1. IrSiTe in P2$_1$/c, (0 0 1)-oriented surface, 14.5 Å thick: HLE17 work function 5.5 eV
2. Fe4CoPt2Ni in P4mm, (110) surface, 9.4 Å film: HSE work function 4.6 eV
3. Rh in R$\bar{3}$m, (0001)-oriented surface, 6.5 Å thick: rMS-RPBEl work function 4.9 eV; vs experiment: Rh (phase not stated): work function 4.8 eV (value at 0 K, vacuum thermionic emission)
4. V$_4$GaGeC$_2$ in P$\bar{6}$m2, (11$\bar{2}$0)-oriented surface, 5.9 Å thick: LDA work function 4.3 eV
5. YIr2GaSi in P4/nmm, (100) surface, 8.1 Å film: r2SCAN+SOC work function 4.2 eV
6. VMo$_5$ in Cmmm, (1 0 0)-oriented surface, 8.8 Å thick: GGA-PBEsol work function 4.7 eV
7. Sr$_3$Bi$_2$O in Cmcm, (1 1 0)-oriented surface, 7.5 Å thick: GGA-PBEsol work function 2.5 eV
8. TiW$_3$N$_4$ in Imm2, (1 0 0)-oriented surface, 7.1 Å thick: r²SCAN work function 4.6 eV
9. CeTeCl in P4/nmm, (0 0 1)-oriented surface, 8.1 Å thick: PBEsol+SOC work function 4.7 eV
10. Pd8InGa2 in Immm, (001) surface, 6.1 Å film: r²SCAN work function 4.9 eV
11. Zr$_2$ZnIn in I4/mmm, (1 0 0)-oriented surface, 10.8 Å thick: BEEF-vdW work function 4.0 eV
12. RhPt in I4$_1$/amd, (1 1 0)-oriented surface, 6.8 Å thick: r2SCAN+SOC work function 4.8 eV
13. W$_4$Mo$_3$ in R3m, (11$\bar{2}$0)-oriented surface, 6.7 Å thick: HSE work function 4.8 eV
14. NbW$_4$Mo$_5$ in P4/mmm, (1 0 1)-oriented surface, 9.3 Å thick: r²SCAN work function 3.8 eV
15. YCu$_4$ in I4/mmm, (0 0 1)-oriented surface, 6.7 Å thick: GGA-PBEsol work function 3.6 eV
16. W$_4$Rh$_5$Zn in P4/mmm, (1 0 1)-oriented surface, 8.2 Å thick: AM05 work function 4.0 eV
17. Ag$_3$Al in C2/c, (0 0 1)-oriented surface, 11.7 Å thick: r²SCAN work function 4.6 eV
18. Co2AuCuSn4 in P-3m1, (10-10) surface, 10.5 Å film: EV93 work function 3.8 eV
19. MgIrAgIn in F$\bar{4}$3m, (1 1 0)-oriented surface, 4.6 Å thick: v2-sregTM work function 4.0 eV
20. GeS, N substituting for S in a sheet, 11.1% N: rMS-RPBEl (remark: doubtful: a missing or small moment may come from starting with too little spin, or none) work function 5.8 eV
21. TaNbWMo in P4mm, (1 1 0)-oriented surface, 11.3 Å thick: r2SCAN+SOC work function 4.6 eV
22. Ti3VC2Sb2 in P3m1, (11-20) surface, 4.8 Å film: r²SCAN work function 4.1 eV
23. Au$_2$AgZn in R$\bar{3}$m, (11$\bar{2}$0)-oriented surface, 5.8 Å thick: LDA work function 4.5 eV
24. Ru4Rh3 in P63/m, (0001) surface, 10.7 Å film: HSE12 work function 5.0 eV
25. Ti3Cu4Ge2 in P-62m, (10-10) surface, 5.3 Å film: HSE work function 3.7 eV
26. In$_3$Se in R$\bar{3}$m, (11$\bar{2}$0)-oriented surface, 9.8 Å thick: LDA work function 4.2 eV
27. Y$_2$Pt$_3$Cu in P6$_3$/mmc, (10$\bar{1}$0)-oriented surface, 14.1 Å thick: HSE work function 3.4 eV
28. Ni2SnSb, (010) film, about 10 Å thick (on the ordered crystal's own axes), with Ge for the outermost Sn: HISS (remark: doubtful: the k-mesh, or the interpolation on it, may be too coarse) work function 4.6 eV
29. Mg$_4$Pt$_3$ in R$\bar{3}$m, (0001)-oriented surface, 7.1 Å thick: GGA-PBEsol work function 3.2 eV
30. AuCuNi3Sn2 in Cm, (010) surface, 7.8 Å film: HSE work function 4.6 eV
31. NpNi2Ge2 in I4/mmm, (100) surface, 8.0 Å film: rVV10 (remark: not the ground state) work function 4.3 eV
32. Hf$_2$ZrIrN in Cmcm, (1 1 0)-oriented surface, 12.4 Å thick: GAM work function 3.4 eV